DFT results

NiAs-type SnPt / PBEsol / ρλ perpendicular to the c-axis 8.481 10⁻¹⁶ Ω m² / ρ_0 × λ (∥ c) 16.22 10⁻¹⁶ Ω m²
Al₂Ti (I4/mmm) / r2SCAN / ρλ perpendicular to the c-axis 11.54 10⁻¹⁶ Ω m² / ρ_0 × λ (∥ c) 15.48 10⁻¹⁶ Ω m²
α-WC, -1.2% uniaxial strain along [0001] / PBE / ρλ perpendicular to the c-axis 21.76 10⁻¹⁶ Ω m² / ρ_0 × λ (∥ c) 30.17 10⁻¹⁶ Ω m² / strain energy 4.303 meV atom⁻¹ / uniaxial stress σ (positive in tension) -10.87 GPa
In (I4/mmm) / PBE / ρλ perpendicular to the c-axis 6.631 10⁻¹⁶ Ω m² / ρ_0 × λ (∥ c) 7.580 10⁻¹⁶ Ω m²
blue gold (In₂Au), -3% biaxial strain in the (001) plane / PBEsol / ρλ perpendicular to the c-axis 11.60 10⁻¹⁶ Ω m² / ρ_0 × λ (∥ c) 10.16 10⁻¹⁶ Ω m² / direction-averaged in-plane stress σ_ip (positive for tension) -2.588 GPa
TaTiMo (P3m1) / r2SCAN / ρλ perpendicular to the c-axis 10.65 10⁻¹⁶ Ω m² / ρ_0 × λ (∥ c) 6.281 10⁻¹⁶ Ω m² / Poisson's ratio (Voigt–Reuss–Hill average) 0.344 / longitudinal wave velocity of the polycrystalline aggregate 5.063 km/s / polycrystalline shear wave velocity 2.466 km/s / Debye temperature (elastic) 322.6 K
hexagonal MoP, at 2 GPa / r2SCAN / ρλ perpendicular to the c-axis 13.01 10⁻¹⁶ Ω m² / ρ_0 × λ (∥ c) 9.152 10⁻¹⁶ Ω m²
Al, -1% uniaxial strain along [001] / vdW-DF / ρλ perpendicular to the c-axis 5.055 10⁻¹⁶ Ω m² / ρ_0 × λ (∥ c) 5.163 10⁻¹⁶ Ω m² / strain energy 0.745 meV atom⁻¹ / uniaxial stress σ (positive in tension) -1.118 GPa
rock salt NbC, -0.8% biaxial strain in the (001) plane / PBEsol / ρλ perpendicular to the c-axis 7.016 10⁻¹⁶ Ω m² / ρ_0 × λ (∥ c) 7.129 10⁻¹⁶ Ω m² / strain energy 3.432 meV atom⁻¹ / direction-averaged in-plane stress σ_ip (positive for tension) -6.433 GPa
hcp Os, at 1.5 GPa / r2SCAN / ρλ perpendicular to the c-axis 6.500 10⁻¹⁶ Ω m² / ρ_0 × λ (∥ c) 4.332 10⁻¹⁶ Ω m²
alpha-Ti (P63/mmc), +3% biaxial strain in the (0001) plane, other dimensions held / PBEsol / ρλ perpendicular to the c-axis 11.85 10⁻¹⁶ Ω m² / ρ_0 × λ (∥ c) 11.06 10⁻¹⁶ Ω m² / direction-averaged in-plane stress σ_ip (positive for tension) 7.255 GPa
CsCl-type AlCo, -1.6% biaxial strain in the (001) plane / PBE / ρλ perpendicular to the c-axis 19.14 10⁻¹⁶ Ω m² / ρ_0 × λ (∥ c) 10.06 10⁻¹⁶ Ω m² / strain energy 5.568 meV atom⁻¹ / direction-averaged in-plane stress σ_ip (positive for tension) -4.421 GPa
TiN, -2% uniaxial strain along [111] / r2SCAN / ρλ perpendicular to the c-axis 6.086 10⁻¹⁶ Ω m² / ρ_0 × λ (∥ c) 5.776 10⁻¹⁶ Ω m² / strain energy 5.311 meV atom⁻¹ / uniaxial stress σ (positive in tension) -9.113 GPa
WP (P6̄m2) / r2SCAN / ρλ perpendicular to the c-axis 12.35 10⁻¹⁶ Ω m² / ρ_0 × λ (∥ c) 8.177 10⁻¹⁶ Ω m²
hexagonal close-packed Mg, at 8 GPa / PBE / ρλ perpendicular to the c-axis 9.937 10⁻¹⁶ Ω m² / ρ_0 × λ (∥ c) 9.056 10⁻¹⁶ Ω m²
Al₃Cu (I4/mmm) / PBEsol / ρλ perpendicular to the c-axis 5.942 10⁻¹⁶ Ω m² / ρ_0 × λ (∥ c) 6.762 10⁻¹⁶ Ω m²